According to HSE06, the (100) surface of RbHS in Cmcm (4.9 Å film) has a theoretical band gap of 4.1 eV.

According to SG4, the rubidium silver gold selenide RbAg₂AuSe₂ in #12 has a hole mass (harmonic mean over directions) of 0.473 m_e, a shear modulus (Hill average) of 7.75 GPa, a Young's modulus (Hill average) of 19.06 GPa, a highest zone-centre vibration of the computed cell of 263.0 cm⁻¹, an energy of mixing from RbAg3Se2 and RbAu3Se2 in the P-3m1 structure of -12.49 meV/atom and a Poisson's ratio (Hill average) of 0.229.

According to PBEsol+DMFT, the (010) surface of NbFeGe in Pnma (7.6 Å film) has a largest lasting moment of a d shell in the paramagnet of 2.349 μB and a largest instantaneous moment of a d shell of 2.624 μB.

At the HSE06 level, ordered Cd₀.₅Zn₀.₅S in #115 shows a volume of 23 Å³/atom.

At the HSE03 level, the (100) surface plane of potassium calcium arsenide KCaAs in #129 (7.6 Å film) shows an electron affinity of 2.6 eV.

At the PBEsol level, a neutral W vacancy (next to 3 Mo, 3 Ta and 2 W) in Ta4W3Mo4 in C2/m (44-atom cell) shows a density of states within about 0.4 eV of the Fermi level of 0.624 states/eV per atom.

At the r²SCAN+SOC level, the neutral V_Hf defect (site 2 of 4) in HfSiC₂ in #156 (48-atom cell, from the pure elements) (remark: doubtful: it includes the strain energy of another functional's geometry) shows a defect formation energy of 8.8 eV.

According to r²SCAN, intermetallic Y₃Zn in #123 has a lattice constant a of 3.577 Å and a lattice constant c of 8.834 Å.

According to PBEsol, a (010) film of Sc6Au5Ag (about 7 Å thick ({110} on the underlying cubic axes), with Li for the outermost Au) has a work function of 3.7 eV.

According to r²SCAN, the intermetallic TaRu₅ (101̄0) surface in #189 (16.4 Å film) has a density of states within about 0.2 eV of the Fermi level of 1.013 states/eV per atom.

At the LDA level, the (100) surface of CaIr2SiGe in P4/nmm (8.3 Å film) shows a work function of 4.4 eV.

At the N12 level, the InSb₃Se₆ (010) surface in #11 (8.2 Å film) shows an electron affinity of 3.8 eV.

At the HSE06 level, Bi2Ti2O7 in C2/m shows a lattice constant a of 7.511 Å, a lattice constant b of 8.697 Å, a lattice constant c of 5.149 Å, a density of 6.231 g/cm³, a mean distance to the nearest neighbour of 1.886 Å and a β of the conventional cell of 97.48 °.

According to r²SCAN+rVV10, Sn substituting for S (site 8 of 8) in ZnS in P3m1 (12.5% Sn) has a theoretical gap between filled and empty levels of 0.000 eV.

At the BEEF-vdW level, the Pt_Ir defect in D019 Ir₃W (1 in 18) (remark: doubtful: it includes the strain energy of another functional's geometry) shows a substitution energy of 0.4 eV.

According to r²SCAN, the (010) surface plane of gadolinium niobium oxide GdNbO₄ in #13 (10.9 Å film) has an ionization energy of 7.2 eV.